## MgCdSn2P4 (space group I-4)
HSEsol results
volume: 24.6 A^3/atom

## Cd2HgSe3 (space group Cc)
HSE06 hybrid DFT results
calculated direct gap E_g^dir: 0.93 eV

## rock-salt CaTe (space group Fm-3m)
r2SCAN+rVV10 results
highest principal lattice thermal conductivity (LTC) at 300 K from an r2SCAN phonon BTE calculation: 11.62 W/(m·K)

## CdI2-type ZrTe2
r2SCAN+rVV10 results
remark: without scattering by electrons; metallic, and in good metals electrons carry most of the heat; the lattice part leaves out scattering by electrons, so may be too high
electronic thermal conductivity at 300 K from the Wiedemann–Franz law (PBEsol+SOC): 13.00 W/(m·K)
κ_lat along the a axis at 300 K from the phonon Boltzmann equation in r2SCAN: 8.89 W/(m·K)
κ_L along b at 300 K (r2SCAN, phonon BTE): 8.89 W/(m·K)
c-axis lattice thermal conductivity at 300 K from the Boltzmann transport equation with r2SCAN: 1.58 W/(m·K)
mean κ_lat at 300 K with no phonon–isotope scattering (r2SCAN phonon BTE): 6.56 W/(m·K)
highest principal lattice thermal conductivity (LTC) at 300 K from an r2SCAN phonon BTE calculation: 8.89 W/(m·K)

## 1T-HfTe2
HSE06, intrinsic part, bands filled at 300 K results
spin-Hall conductivity (SHC) at the HSE06 level: -10 ħ/e S/cm
unconventional spin Hall conductivity (HSE06, spin polarisation along the spin flow): 55 ħ/e S/cm

## Sn2Sb2Se5 (space group Pnma)
r2SCAN meta-GGA results
volume: 28.8 A^3/atom

## W2CdCaO8 (space group I-4)
r2SCAN meta-GGA results
density ρ: 7.05 g/cc
energy relative to the most stable decomposition products: 15 meV/atom
cohesive energy (E_coh): 5.95 eV/atom

## P2H (space group C2/m)
r2SCAN+rVV10 results
enthalpy of formation: 0.00 eV/atom
measured: P4H2 (phase not stated): formation enthalpy = 28.84 kJ/mol (298 K)

## Ta2HfC3 (space group Immm)
r2SCAN meta-GGA results
density ρ: 13.87 g/cc
energy relative to the most stable decomposition products: 4 meV/atom
cohesive energy (E_coh): 8.36 eV/atom
density of states at the Fermi level: 0.26 per eV per atom

## Co3C2O10Se2 (space group C2/m)
r2SCAN+rVV10 results
density ρ: 4.27 g/cc
energy relative to the most stable decomposition products: 102 meV/atom
cohesive energy (E_coh): 4.89 eV/atom

## RuAsTe (space group P21/c), temperature: 300
Boltzmann equation in PET-MAD, on a structure that the potential relaxed and DFT didn't results
direction-averaged lattice thermal conductivity at 300 K from the phonon BTE with a machine-learning interatomic potential: 19.67 W/(m·K)
lattice thermal conductivity along the most conductive direction at 300 K from the Boltzmann transport equation with a machine-learned potential: 20.35 W/(m·K)
lattice thermal conductivity along the least conductive direction at 300 K (BTE, machine-learned potential): 18.37 W/(m·K)
κ_L anisotropy (max/min) at 300 K from the phonon BTE with an ML potential: 1.11
Tr(κ_L)/3 of the isotope-pure crystal at 300 K from the phonon Boltzmann equation with an ML interatomic potential: 21.28 W/(m·K)
mean relative phonon linewidth at 300 K (BTE, machine-learning potential): 0.25 %

## Cr2ZnTe4 (space group Fd-3m)
r2SCAN meta-GGA results
calculated VBM–CBM gap: 0.00 eV

## GeSe2 (space group Fdd2)
perturbation theory (r2SCAN) results
AMSET input high-frequency relative permittivity: 6.1

## Nb2Cr2C3 (space group R-3m)
r2SCAN meta-GGA results
net magnetization: 0.00 Bohr magnetons per atom

## Bi4O7 (space group P-1)
HSE06 hybrid DFT results
optical permittivity ε_opt: 5.42
lowest zone-center optical phonon frequency: 44 cm⁻¹
highest zone-centre vibrational frequency including the LO shift: 684 cm⁻¹
mean infrared-active phonon frequency: 71 cm⁻¹

## stannite ZnCu2GeSe4 (space group I-42m)
r2SCAN meta-GGA results
remark: without scattering by electrons
κ_lat along the a axis at 300 K from the phonon Boltzmann equation in r2SCAN: 7.23 W/(m·K)
κ_L along b at 300 K (r2SCAN, phonon BTE): 7.23 W/(m·K)
c-axis lattice thermal conductivity at 300 K from the Boltzmann transport equation with r2SCAN: 6.29 W/(m·K)
mean κ_lat at 300 K with no phonon–isotope scattering (r2SCAN phonon BTE): 7.00 W/(m·K)
highest principal lattice thermal conductivity (LTC) at 300 K from an r2SCAN phonon BTE calculation: 7.23 W/(m·K)
measured: ZnCu2GeSe4 (phase not stated): thermal conductivity = 3.21 W/(m K) (300 K)

## Zn2SnSiP4 (space group I-4)
DD-r2SCANH with spin-orbit coupling results
smallest vertical gap relative to the band gap E_g, both from DD-r2SCANH: 0.22 eV

## OsMn (space group Pm-3m)
r2SCAN meta-GGA results
enthalpy of formation: -0.05 eV/atom

## Al2BeS4 (space group I-4), (100) slab
r2SCAN meta-GGA results
E_vac − E_VBM: 6.55 eV

## MnLaCaSbO6 (space group Pc)
r2SCAN+U results
calculated VBM–CBM gap: 2.48 eV

## TiNb3Al2C2 (space group P3m1)
phonons alone in PBEsol, at 300 K results
300 K mean free path of conduction electrons: 7.7 nm

## Er4O4S3 (space group Amm2), (101) slab
r2SCAN+rVV10 results
remark: may be polar
surface energy γ: 1.23 J m-2

## PdTiZr (space group Amm2), (001) slab
r2SCAN meta-GGA results
surface energy γ: 1.72 J m-2

## BaSiTeO6 (space group P312)
r2SCAN meta-GGA results
highest principal lattice thermal conductivity (LTC) at 300 K from an r2SCAN phonon BTE calculation: 10.60 W/(m·K)
κ_L(isotopically pure)/κ_L(natural) − 1 (r2SCAN, 300 K): 1.29 %

## Ca2ScO3 (space group Immm)
r2SCAN meta-GGA results
optical transmission window width above the lowest-energy plasmon: 3.12 eV
width of the hyperbolic energy window: 0.00 eV
chroma in the L*a*b* color space: 75
perceptual lightness L*: 67
a*: 16
CIELAB b*: 73

## Ga6IrLa (space group P4/mmm)
r2SCAN meta-GGA results
net magnetization: 0.00 Bohr magnetons per atom

## MgCu2-type Al2La
linear response in PBEsol results
EPC constant λ: 0.62

## TaPbF7 (space group P2_1/m)
PBE0 results
calculated VBM–CBM gap: 7.75 eV

## perovskite TiYO3
r2SCAN meta-GGA results
shear modulus μ: 84 GPa
Young's modulus: 219 GPa

## Si2CN4 (space group Aea2)
derived from the Bethe-Salpeter equation (on r2SCAN's bands, from G0W0's gap), with any spin-orbit correction results
E_opt (lowest bright exciton, with any SOC correction): 6.53 eV

## CdBeSi2As4 (space group I-4)
Boltzmann equation in r2SCAN results
proportion of κ_L due to wave-like phonon tunnelling at 300 K (Boltzmann equation, r2SCAN): 0.34 %
lattice thermal conductivity anisotropy ratio κ_max/κ_min at 300 K (BTE, r2SCAN): 1.23
lowest directional κ_L at 300 K (r2SCAN, phonon BTE): 14.47 W/(m·K)
mean relative phonon linewidth at 300 K (BTE, r2SCAN): 0.51 %
mean phonon thermal conductivity at 300 K calculated with the r2SCAN functional: 16.7 W/(m·K)

## CaCu2S2 (space group P-3m1)
an optimally tuned hybrid (PBE-based) results
optimally tuned short-range exact-exchange fraction: 25.8 %
position variance ⟨r²⟩ − ⟨r⟩² of the tuning Wannier function: 2.46 Å²